Ca15Sn16RuO48 (R3, rhombohedral) was studied in B3LYP, where its crystal density equals 5.11 g/cm^3.

Within r²SCAN, Zr4SiB2N2 (P-6m2, hexagonal) is found to have a crystal density of 6.31 g/cm^3, an energy relative to the most stable decomposition products of 142 meV atom⁻¹, an E_coh of 6.79 eV/atom and a total density of states (TDOS) at EF of 0.35 per eV per atom.

Within r²SCAN, ScHf5Pd16Si7 (Pmm2, orthorhombic) is found to have a crystal density of 10.59 g/cm^3, an energy relative to the most stable decomposition products of 56 meV atom⁻¹, an E_coh of 5.45 eV/atom and a total density of states (TDOS) at EF of 0.40 per eV per atom.

Gd4Cr4SiO20 (I41/amd, tetragonal) was studied in r²SCAN, where its crystal density equals 4.92 g/cm^3, its energy relative to the most stable decomposition products equals -12 meV atom⁻¹ and its E_coh equals 5.86 eV/atom.

Sr2Ca2YbC3P2 (Pnma) was studied in r²SCAN, where its crystal density equals 4.30 g/cm^3, its energy relative to the most stable decomposition products equals 60 meV atom⁻¹ and its E_coh equals 4.69 eV/atom.

Within DFT-LDA, BaAl2As2 (P63/mmc) is found to have a crystal density of 4.50 g/cm^3, an energy relative to the most stable decomposition products of 69 meV atom⁻¹ and a total density of states (TDOS) at EF of 0.07 per eV per atom.

Within r²SCAN, Pb26CrSe27 (I4/mmm, tetragonal) is found to have a crystal density of 7.99 g/cm^3, an energy relative to the most stable decomposition products of 16 meV atom⁻¹ and an E_coh of 3.35 eV/atom.

Within r²SCAN, Nb4Mo3Ge (Im-3m) is found to have a crystal density of 9.11 g/cm^3, an energy relative to the most stable decomposition products of 105 meV atom⁻¹, an E_coh of 5.96 eV/atom and a total density of states (TDOS) at EF of 0.44 per eV per atom.

LaNb3O9 (C2/m, monoclinic) was studied in GGA-PBEsol, where its crystal density equals 5.99 g/cm^3 and its energy relative to the most stable decomposition products equals 1 meV atom⁻¹.

Within r2SCAN+rVV10, RhBi6 (R-3m, rhombohedral) is found to have a crystal density of 10.29 g/cm^3, an energy relative to the most stable decomposition products of 98 meV atom⁻¹, an E_coh of 3.02 eV/atom and a total density of states (TDOS) at EF of 0.34 per eV per atom.

BaHfSb2 (R-3m, rhombohedral) was studied in r2SCAN+rVV10, where its crystal density equals 7.30 g/cm^3, its energy relative to the most stable decomposition products equals 8 meV atom⁻¹, its E_coh equals 4.55 eV/atom and its total density of states (TDOS) at EF equals 0.17 per eV per atom.

Within r²SCAN, Mo4GaSi7 (Pm) is found to have a crystal density of 6.30 g/cm^3, an energy relative to the most stable decomposition products of 36 meV atom⁻¹, an E_coh of 5.23 eV/atom and a total density of states (TDOS) at EF of 0.18 per eV per atom.

Within r²SCAN, Bi4Si3O12 (I-43d) is found to have a crystal density of 6.74 g/cm^3, an energy relative to the most stable decomposition products of -24 meV atom⁻¹ and an E_coh of 5.19 eV/atom. Measurements on it find a density of 6.6 g/cm³ (eulytite).

Mg19Cd5Te23 (Amm2, orthorhombic) was studied in r2SCAN+rVV10, where its crystal density equals 4.25 g/cm^3, its energy relative to the most stable decomposition products equals 40 meV atom⁻¹ and its E_coh equals 2.98 eV/atom.

Within r²SCAN, elemental rhodium (R3m, rhombohedral) is found to have a crystal density of 12.10 g/cm^3, an energy relative to the most stable decomposition products of 86 meV atom⁻¹, an E_coh of 5.35 eV/atom and a total density of states (TDOS) at EF of 1.30 per eV per atom. In the lab, Rh (Fm-3m) shows a cohesive energy of 5.98 eV per atom (heat of sublimation). In the lab, Rh (fcc, Fm-3m) shows a density of 12.44 g/cm³ (293 K).

Zr5Ge2Bi2 (Cmce, orthorhombic) was studied in r²SCAN, where its crystal density equals 8.49 g/cm^3, its energy relative to the most stable decomposition products equals -5 meV atom⁻¹, its E_coh equals 5.25 eV/atom and its total density of states (TDOS) at EF equals 0.61 per eV per atom.

Within r²SCAN, Zr2Tl (P63/mmc, hexagonal) is found to have a crystal density of 9.49 g/cm^3, an energy relative to the most stable decomposition products of 22 meV atom⁻¹, an E_coh of 4.64 eV/atom and a total density of states (TDOS) at EF of 1.07 per eV per atom.

Within r²SCAN, PdTeO4 (Cmmm, orthorhombic) is found to have a crystal density of 6.86 g/cm^3, an energy relative to the most stable decomposition products of 118 meV atom⁻¹, an E_coh of 3.65 eV/atom and a total density of states (TDOS) at EF of 0.11 per eV per atom.

Ti8O15 (P-1) was studied in r2SCAN+U, where its crystal density equals 4.23 g/cm^3 and its energy relative to the most stable decomposition products equals 5 meV atom⁻¹.

DyCu31O48 (R3, rhombohedral) was studied in HSE, where its crystal density equals 6.35 g/cm^3 and its energy relative to the most stable decomposition products equals 324 meV atom⁻¹.

Within r²SCAN, Zr4BN (P4122, tetragonal) is found to have a crystal density of 6.13 g/cm^3, an energy relative to the most stable decomposition products of 43 meV atom⁻¹, an E_coh of 6.54 eV/atom and a total density of states (TDOS) at EF of 0.32 per eV per atom.

Within r²SCAN, Bi16AuZr15O56 (P1) is found to have a crystal density of 7.40 g/cm^3, an energy relative to the most stable decomposition products of 42 meV atom⁻¹ and an E_coh of 5.70 eV/atom.

HgSnF6 (R-3, rhombohedral) was studied in r2SCAN+rVV10, where its crystal density equals 6.20 g/cm^3, its energy relative to the most stable decomposition products equals -23 meV atom⁻¹ and its E_coh equals 3.52 eV/atom.

Within r²SCAN, rock-salt aluminium nitride is found to have a crystal density of 4.14 g/cm^3, an energy relative to the most stable decomposition products of 169 meV atom⁻¹ and an E_coh of 5.65 eV/atom. In the lab, AlN (P63mc) shows a density of 3.25 g/cm³ (ceramic). In the lab, AlN (wurtzite, P63mc) shows a cohesive energy of 5.8 eV per atom.